Relaxed structures from a DFT study of randomly placed Nb atoms on W sites in W (Im-3m); 6.0 per 100 lattice sites

They can include metastable forms, forms that only their symmetry keeps from distorting, and reference structures, such as a clean host or a free molecule. Many lattices were held, and may come from another functional. Learned potentials proposed many of the starting structures, and made any amorphous part.

A periodic cell (12 Nb and 188 W atoms), relaxed in PBEsol with the lattice free:
200
Lattice="-3.1441 -6.2983 -12.6044 3.1454 -12.5943 6.3008 -14.1794 -1.5758 4.735" pbc="T T T"
W -4.721 -7.865 -11.023
W -3.143 -6.3 -9.453
W -6.308 -9.436 -9.436
W -3.139 -9.435 -9.436
W -6.288 -6.306 -9.438
W -1.562 -14.16 -7.872
W -7.872 -11.014 -7.869
W -4.72 -11.014 -7.864
W -1.568 -11.018 -7.871
W -14.171 -7.864 -7.866
W -11.019 -7.871 -7.876
W -7.872 -7.874 -7.871
W -4.724 -7.87 -7.872
W -1.574 -7.875 -7.878
W -4.72 -4.734 -7.873
W 0.002 -18.881 -6.299
W -6.301 -15.742 -6.296
W -3.137 -15.733 -6.302
W -12.59 -12.603 -6.282
W -9.454 -12.586 -6.288
W -6.288 -12.584 -6.286
W -3.145 -12.588 -6.298
W -15.756 -9.436 -6.285
W -12.589 -9.441 -6.287
W -9.446 -9.448 -6.3
W -6.298 -9.445 -6.295
W -3.148 -9.446 -6.296
W -12.609 -6.306 -6.306
W -9.44 -6.309 -6.307
W -6.295 -6.303 -6.296
W -3.148 -6.305 -6.305
W -7.88 -17.32 -4.722
Nb -4.725 -17.315 -4.72
W -1.568 -17.317 -4.723
W -14.17 -14.167 -4.716
W -11.027 -14.166 -4.719
W -7.878 -14.167 -4.716
W -4.725 -14.161 -4.718
W -1.571 -14.166 -4.733
W -14.171 -11.021 -4.711
W -11.02 -11.025 -4.722
W -7.873 -11.019 -4.722
W -4.724 -11.021 -4.722
W -1.575 -11.019 -4.732
W -14.177 -7.874 -4.718
W -11.025 -7.883 -4.731
W -7.872 -7.876 -4.729
W -4.723 -7.874 -4.724
W -1.576 -7.875 -4.733
W -7.866 -4.724 -4.726
W -4.725 -4.732 -4.725
W -1.577 -4.728 -4.738
W 0.01 -15.755 -3.162
W -3.162 -12.582 -3.16
W 0.01 -12.586 -3.173
W -9.451 -9.454 -3.157
W -6.299 -9.446 -3.151
W -3.15 -9.447 -3.152
W -0.002 -9.444 -3.16
W -6.299 -6.3 -3.15
W -3.16 -6.309 -3.164
W -3.161 -3.146 -3.157
W -9.452 -18.889 -3.147
W -6.31 -18.902 -3.141
W -12.599 -15.741 -3.143
W -9.456 -15.746 -3.147
W -6.313 -15.735 -3.138
W -3.15 -15.742 -3.145
W -12.599 -12.595 -3.14
W -9.451 -12.6 -3.146
W -6.306 -12.591 -3.143
W -12.603 -9.451 -3.144
W -15.751 -6.307 -3.146
W -12.611 -6.312 -3.141
W -9.441 -6.307 -3.148
W -6.301 -3.153 -3.144
W -14.173 -17.317 -1.566
W -11.029 -17.317 -1.57
W -7.88 -17.319 -1.577
W -4.727 -17.322 -1.568
W -14.177 -14.172 -1.574
W -11.026 -14.176 -1.571
W -7.878 -14.173 -1.574
W -4.738 -14.169 -1.567
Nb -1.585 -14.178 -1.583
W -14.179 -11.023 -1.569
W -11.036 -11.036 -1.581
W -7.868 -11.033 -1.581
W -4.729 -11.019 -1.575
W -1.586 -11.006 -1.591
W -14.182 -7.875 -1.575
W -11.046 -7.877 -1.591
W -7.858 -7.872 -1.595
W -4.722 -7.874 -1.576
W -1.575 -7.876 -1.585
W -14.176 -4.732 -1.572
W -11.034 -4.716 -1.577
W -7.866 -4.712 -1.58
W -4.732 -4.725 -1.575
Nb -1.578 -4.722 -1.583
W -1.578 -1.565 -1.572
W -12.607 -18.889 0.01
W -3.161 -15.757 0.015
W 0.007 -15.765 0.006
W -12.602 -15.746 0.001
W -9.461 -15.738 -0.006
W -6.297 -15.736 -0.004
W -12.606 -12.601 0.001
W -9.454 -12.603 0.001
W -6.305 -12.596 0.002
W -3.17 -12.586 0.012
Nb 0.003 -12.593 0.002
W -12.613 -9.451 0.006
Nb -9.453 -9.454 0.002
W -6.295 -9.449 -0.001
W -3.154 -9.447 -0.006
W -0.003 -9.443 -0.011
W -12.61 -6.299 0.001
Nb -9.451 -6.292 0.003
W -6.298 -6.296 -0.001
W -3.168 -6.318 -0.001
W 0.016 -6.314 -0.003
W -9.45 -3.143 0.005
W -6.305 -3.149 0.005
W -3.172 -3.133 0.005
W 0.012 -3.126 0.002
W -11.033 -17.319 1.58
Nb -7.878 -17.32 1.575
W -11.024 -14.173 1.573
W -7.877 -14.167 1.575
W -4.731 -14.169 1.582
W -1.588 -14.185 1.594
W 1.58 -14.183 1.582
W -11.038 -11.037 1.585
W -7.868 -11.03 1.586
W -4.731 -11.024 1.573
W -1.599 -11.021 1.576
W -14.174 -7.881 1.568
W -11.045 -7.877 1.597
W -7.862 -7.871 1.597
W -4.726 -7.874 1.569
W -1.584 -7.868 1.566
W -14.175 -4.717 1.568
W -11.034 -4.714 1.586
W -7.866 -4.713 1.59
W -4.733 -4.722 1.581
Nb -1.58 -4.72 1.588
W -7.877 -1.575 1.582
W -4.729 -1.578 1.581
W -12.589 -15.755 3.147
W -12.594 -12.585 3.139
W -9.45 -12.597 3.15
W -6.314 -9.456 3.148
W -3.15 -9.46 3.139
W -12.606 -6.309 3.148
W -6.311 -6.29 3.148
W -9.457 -15.742 3.162
W -6.296 -15.731 3.161
W -6.304 -12.593 3.151
W -3.16 -12.602 3.156
W -0.007 -12.6 3.159
W -12.604 -9.449 3.156
W -9.457 -9.45 3.162
Nb -0.002 -9.446 3.15
W -9.445 -6.303 3.157
W -3.154 -6.295 3.158
W 0.012 -6.296 3.164
W -12.611 -3.143 3.153
W -9.445 -3.134 3.151
W -6.305 -3.15 3.155
W -11.029 -14.181 4.721
W -7.868 -14.174 4.723
W -4.727 -14.167 4.732
W -1.582 -14.174 4.734
W -11.034 -11.013 4.722
W -7.872 -11.013 4.724
W -4.732 -11.027 4.727
W -1.587 -11.032 4.736
W 1.58 -11.026 4.738
W -11.026 -7.876 4.74
W -7.882 -7.871 4.738
Nb -4.728 -7.871 4.731
W -1.58 -7.862 4.739
Nb -11.024 -4.721 4.738
W -7.873 -4.72 4.736
W -9.457 -15.75 6.308
W -12.596 -12.598 6.305
Nb -9.451 -12.596 6.308
W -6.301 -12.595 6.306
W -3.163 -12.603 6.297
W 0.003 -12.599 6.301
W -6.315 -9.452 6.316
W -12.597 -9.437 6.3
W -9.455 -9.442 6.311
W -12.606 -6.302 6.324
W -11.036 -14.18 7.897
W -7.872 -14.172 7.892
W -11.034 -11.014 7.892
W -7.871 -11.008 7.89
W -9.455 -12.592 9.468

A periodic cell (12 Nb and 188 W atoms), relaxed in PBEsol with the lattice free:
200
Lattice="0.0061 -6.2969 -12.6068 -12.6043 -6.2949 3.1569 -6.2999 12.5923 -6.2996" pbc="T T T"
W -6.296 6.286 -18.887
W -7.857 4.725 -17.322
W -3.149 0.006 -15.752
W -15.744 -0.008 -15.735
Nb -12.592 -0.002 -15.742
W -9.434 0.001 -15.748
W -6.292 0.007 -15.75
W -12.602 3.15 -15.735
W -9.435 3.144 -15.742
W -6.29 3.149 -15.75
W -6.291 6.297 -15.749
W -17.323 -1.575 -14.165
W -14.183 -1.58 -14.162
W -11.014 -1.576 -14.162
W -7.871 -1.561 -14.175
W -4.722 -1.558 -14.176
W -17.324 1.576 -14.163
W -14.178 1.586 -14.16
W -11.011 1.583 -14.159
W -7.868 1.579 -14.177
W -4.72 1.578 -14.177
W -11.022 4.726 -14.163
W -7.867 4.723 -14.173
W -4.719 4.719 -14.181
W -12.613 -6.279 -12.589
W -9.45 -6.277 -12.583
Nb -6.305 -6.291 -12.601
W -3.118 -6.29 -12.598
W -15.747 -3.145 -12.599
W -12.6 -3.144 -12.596
W -9.454 -3.134 -12.599
W -6.309 -3.124 -12.593
W -3.137 -3.128 -12.595
W -15.75 0.001 -12.593
W -12.598 0.002 -12.588
W -9.445 0.004 -12.597
W -6.296 0.009 -12.602
W -3.146 0.007 -12.604
W -15.748 3.147 -12.599
W -12.598 3.15 -12.593
W -9.448 3.146 -12.598
W -6.297 3.146 -12.605
W -9.45 6.292 -12.6
W -6.306 6.285 -12.613
W -14.178 -7.857 -11.02
W -11.028 -7.855 -11.014
W -7.883 -7.868 -11.01
Nb -4.709 -7.869 -11.014
W -14.175 -4.718 -11.024
W -11.03 -4.712 -11.019
W -7.887 -4.706 -11.012
W -4.71 -4.698 -11.008
W -1.564 -4.717 -11.02
W -14.175 -1.573 -11.02
W -11.024 -1.571 -11.022
W -7.873 -1.568 -11.028
W -4.722 -1.563 -11.026
W -1.571 -1.573 -11.032
W -17.325 1.574 -11.027
W -14.172 1.573 -11.021
W -11.022 1.572 -11.021
W -7.871 1.574 -11.027
W -4.721 1.572 -11.032
W -14.175 4.718 -11.026
W -11.025 4.716 -11.027
W -7.877 4.713 -11.029
W -4.721 4.711 -11.037
W -7.869 7.854 -11.036
W -15.75 -3.15 -9.451
W -9.448 -3.147 -9.453
W -3.147 -3.143 -9.453
W -15.741 -0.01 -9.458
W -9.448 -0.001 -9.453
W -6.299 -0.002 -9.455
W -3.147 -0.003 -9.458
W -12.596 3.141 -9.452
W -9.451 3.144 -9.451
W -6.308 3.132 -9.462
W -15.739 3.155 -9.456
W -12.601 6.288 -9.46
W -9.451 6.284 -9.454
W -6.313 6.287 -9.452
W -12.605 -9.429 -9.435
W -9.443 -9.432 -9.438
W -12.602 -6.289 -9.445
W -9.455 -6.289 -9.441
W -6.307 -6.28 -9.429
W -3.134 -6.284 -9.435
W -12.599 -3.147 -9.449
W -6.298 -3.139 -9.447
W -12.596 -0.003 -9.449
W -6.299 9.443 -9.442
W -11.026 -7.865 -7.87
W -7.878 -7.867 -7.868
W -14.177 -4.722 -7.874
W -11.025 -4.72 -7.876
W -7.874 -4.721 -7.873
W -4.723 -4.719 -7.872
W -1.574 -4.723 -7.882
W -14.171 -1.579 -7.877
W -11.023 -1.576 -7.882
W -7.874 -1.576 -7.883
W -4.723 -1.574 -7.883
W -1.571 -1.576 -7.886
Nb -17.322 1.569 -7.874
W -14.167 1.566 -7.872
W -11.023 1.567 -7.879
W -7.876 1.569 -7.881
W -4.723 1.564 -7.883
W -17.317 4.715 -7.886
W -14.179 4.71 -7.886
W -11.014 4.703 -7.887
W -7.877 4.717 -7.877
Nb -4.724 4.716 -7.877
W -11.021 7.859 -7.881
W -7.865 7.856 -7.861
W -12.599 -9.442 -6.298
W -12.6 -6.295 -6.302
W -9.45 -6.298 -6.301
W -6.298 -6.295 -6.297
W -15.742 -3.161 -6.308
W -9.451 -3.152 -6.308
W -12.597 -3.149 -6.305
W -6.303 -3.148 -6.306
W -3.15 -3.148 -6.31
W -0.002 -3.145 -6.318
W -15.731 -0.005 -6.298
W -12.596 -0.006 -6.306
W -9.45 -0.003 -6.313
W -6.298 -0.005 -6.312
W -3.15 -0.001 -6.315
W -15.738 3.149 -6.286
W -12.594 3.134 -6.299
W -9.451 3.145 -6.3
W -6.31 3.136 -6.295
W -3.144 3.138 -6.297
W -15.74 6.284 -6.31
Nb -12.593 6.29 -6.306
W -9.441 6.288 -6.297
W -6.307 6.303 -6.288
W -9.432 9.432 -6.299
W -6.291 9.44 -6.289
W -11.025 -7.87 -4.73
W -14.174 -4.724 -4.729
W -11.026 -4.728 -4.735
W -7.879 -4.727 -4.731
W -4.734 -4.735 -4.74
W -14.176 -1.576 -4.728
W -11.036 -1.585 -4.745
W -7.867 -1.584 -4.742
W -4.733 -1.57 -4.747
W -1.575 -1.571 -4.747
W -17.323 1.574 -4.711
W -14.173 1.566 -4.718
W -11.034 1.577 -4.735
W -7.871 1.583 -4.739
W -4.729 1.574 -4.737
W -1.587 1.587 -4.745
W -17.317 4.708 -4.705
W -14.189 4.697 -4.721
W -11.005 4.703 -4.721
W -7.87 4.722 -4.719
W -4.727 4.725 -4.718
W -14.19 7.886 -4.72
W -11.002 7.881 -4.716
W -7.863 7.868 -4.717
W -4.724 7.873 -4.717
W -12.604 -6.299 -3.161
W -9.451 -6.301 -3.16
W -12.611 -3.157 -3.166
W -9.441 -3.168 -3.161
W -6.303 -3.156 -3.162
Nb -3.152 -3.156 -3.153
W -12.619 0.008 -3.157
Nb -9.451 0.007 -3.158
W -6.305 -0.007 -3.173
W -3.146 -0.001 -3.167
W -6.31 3.165 -3.156
W -3.152 3.164 -3.155
W -15.75 0.008 -3.132
W -15.754 3.148 -3.14
W -12.606 3.144 -3.142
W -9.453 3.158 -3.145
W -11.02 -4.72 -1.594
W -7.879 -4.723 -1.59
W -14.189 -1.571 -1.566
Nb -11.04 -1.574 -1.567
W -7.877 -1.594 -1.574
W -4.721 -1.58 -1.584
W -1.565 -1.579 -1.559
W -14.187 1.575 -1.568
W -11.044 1.594 -1.56
W -7.883 1.598 -1.571
Nb -4.721 1.591 -1.58
W -1.582 1.591 -1.565
Nb -12.606 -6.3 -0.004
W -6.306 -3.158 -0.008
W -12.622 -3.133 0.002
W -9.439 -3.147 0.007
Nb -11.027 -4.713 1.59

A periodic cell (12 Nb and 188 W atoms), relaxed in PBEsol with the lattice free:
200
Lattice="-0.0002 12.5997 6.2997 0 6.2995 -12.5988 -15.7532 0.0002 0.0001" pbc="T T T"
W -14.169 7.868 -11.032
W -11.025 7.874 -11.024
W -7.88 7.873 -11.029
W -4.73 7.866 -11.026
W -1.584 7.864 -11.038
W -9.456 6.299 -9.453
W -6.304 6.296 -9.459
W -3.152 6.293 -9.454
Nb -15.741 9.443 -9.459
W -15.75 6.291 -9.449
W -12.6 6.302 -9.449
W -12.591 9.449 -9.444
W -9.454 9.449 -9.45
W -6.318 9.442 -9.44
W -3.159 9.429 -9.445
W -12.592 12.601 -9.446
W -6.317 12.612 -9.434
W -14.188 4.728 -7.882
W -11.02 4.737 -7.882
W -7.882 4.717 -7.885
W -4.716 4.712 -7.889
W -1.575 4.721 -7.874
W -14.165 7.862 -7.866
W -11.025 7.876 -7.875
W -7.887 7.884 -7.886
W -4.724 7.878 -7.884
W -1.584 7.855 -7.867
W -14.147 11.024 -7.868
W -11.017 11.021 -7.872
W -7.881 11.028 -7.873
W -4.741 11.029 -7.864
Nb -1.589 11.024 -7.872
W -14.172 14.181 -7.892
W -11.012 14.167 -7.884
W -7.874 14.175 -7.877
W -4.737 14.182 -7.872
W -1.592 14.198 -7.895
W -9.447 3.148 -6.296
W -0.005 3.147 -6.294
W -12.604 6.305 -6.302
W -9.457 6.3 -6.301
Nb -6.302 6.298 -6.308
W -3.143 6.294 -6.309
W 0.001 6.292 -6.299
W -15.74 9.428 -6.279
W -12.592 9.447 -6.293
W -9.453 9.448 -6.301
W -3.163 9.436 -6.287
W -6.31 9.457 -6.297
Nb -15.74 12.6 -6.296
W -12.59 12.592 -6.299
W -9.448 12.598 -6.304
W -6.309 12.602 -6.296
W -3.181 12.599 -6.297
W -6.305 15.749 -6.299
W -15.75 15.772 -6.311
Nb -12.595 15.752 -6.299
W -9.444 15.754 -6.302
W -3.166 15.764 -6.309
W -14.185 4.732 -4.72
W -11.02 4.731 -4.719
W -7.885 4.714 -4.719
W -4.717 4.712 -4.728
W -1.573 4.723 -4.728
W -14.176 7.872 -4.724
W -11.03 7.872 -4.727
W -7.888 7.877 -4.717
W -4.717 7.886 -4.726
W -1.57 7.864 -4.72
W -14.166 11.01 -4.706
W -11.03 11.011 -4.73
W -7.869 11.016 -4.729
W -4.733 11.027 -4.721
W -1.587 11.004 -4.699
W -14.173 14.173 -4.707
W -11.021 14.175 -4.725
W -7.865 14.185 -4.733
W -4.734 14.175 -4.725
Nb -1.586 14.182 -4.716
W -14.184 17.336 -4.719
W -11.016 17.337 -4.719
W -7.874 17.328 -4.728
W -4.73 17.324 -4.729
W -1.579 17.331 -4.726
W -6.313 3.133 -3.161
W -3.143 3.137 -3.166
W -15.745 6.295 -3.154
W -12.602 6.3 -3.154
W -9.461 6.294 -3.151
W -6.323 6.298 -3.167
W -3.129 6.298 -3.172
W -12.604 9.449 -3.151
W -6.311 9.462 -3.155
W -3.142 9.458 -3.155
W -6.301 15.749 -3.153
W -15.751 3.149 -3.149
W -12.602 3.146 -3.146
W -9.453 3.15 -3.147
W -15.748 9.442 -3.139
W -9.456 9.44 -3.148
W -15.741 12.591 -3.126
W -12.603 12.595 -3.144
Nb -9.453 12.602 -3.147
W -6.3 12.603 -3.147
W -3.161 12.594 -3.133
W -12.601 15.75 -3.149
W -15.749 15.758 -3.138
W -9.446 15.758 -3.148
W -3.161 15.757 -3.142
W -14.178 1.574 -1.575
W -11.027 1.574 -1.572
W -7.879 1.572 -1.574
W -4.728 1.564 -1.579
W -1.575 1.574 -1.579
W -14.183 4.714 -1.586
W -11.021 4.714 -1.582
W -7.887 4.72 -1.576
Nb -4.727 4.717 -1.581
W -1.566 4.721 -1.586
W -14.183 7.884 -1.584
W -11.02 7.88 -1.583
W -7.884 7.873 -1.571
Nb -4.727 7.885 -1.573
W -1.568 7.876 -1.574
W -14.18 11.026 -1.569
W -11.036 11.015 -1.563
W -7.87 11.018 -1.563
W -4.723 11.036 -1.573
W -1.573 11.026 -1.564
W -14.187 14.165 -1.573
W -11.025 14.174 -1.569
W -7.864 14.181 -1.564
W -4.726 14.173 -1.573
W -1.579 14.175 -1.563
W -12.603 0.007 0.001
W -9.451 0.003 -0.001
W -0.002 0.006 -0.004
W -15.749 3.148 -0.011
W -12.6 3.144 0
W -9.456 3.147 0
W -6.324 3.126 -0.001
W -3.135 3.126 -0.006
W -15.749 6.303 -0.009
Nb -12.602 6.299 0.001
W -9.456 6.299 0.001
W -6.333 6.311 0.012
W -3.121 6.311 0.007
W -9.453 9.449 0.003
W -15.751 9.454 0
W -12.6 9.457 -0.002
W -6.313 9.468 0.01
W -3.142 9.468 0.009
W -12.604 12.595 0.006
W -9.449 12.596 0.01
W -6.3 12.602 0.004
W -3.151 12.604 0.006
W -0.003 12.598 0.007
Nb -12.601 15.747 0.001
W -6.301 15.74 -0.005
W -3.151 15.746 -0.002
W -14.172 4.726 1.57
W -11.016 4.716 1.584
W -7.885 4.726 1.576
Nb -4.733 4.724 1.582
W -1.58 4.738 1.553
W -14.185 7.889 1.577
W -11.018 7.885 1.582
W -7.879 7.879 1.577
W -4.726 7.886 1.585
W -1.574 7.886 1.567
W -14.178 11.027 1.574
W -11.026 11.026 1.577
W -7.876 11.024 1.579
W -4.728 11.03 1.578
W -1.577 11.028 1.575
W -14.187 14.165 1.587
W -11.017 14.165 1.589
W -7.873 14.171 1.581
W -4.727 14.169 1.573
W -1.58 14.175 1.578
W -15.739 6.324 3.131
W -12.603 9.453 3.147
W -9.451 9.451 3.147
W -3.153 9.46 3.149
W 0 9.461 3.139
W -15.751 12.602 3.15
W -9.453 6.302 3.152
W -3.157 6.324 3.15
W -6.303 9.455 3.153
W -12.602 12.599 3.152
W -9.455 12.6 3.153
W -6.304 12.596 3.151
W -3.152 12.598 3.15
W -14.187 11.038 4.716
W -11.017 11.034 4.716
W -7.874 11.025 4.724
W -4.727 11.024 4.726
W -1.58 11.034 4.72
W -6.303 12.593 6.297
W -3.152 12.598 6.298
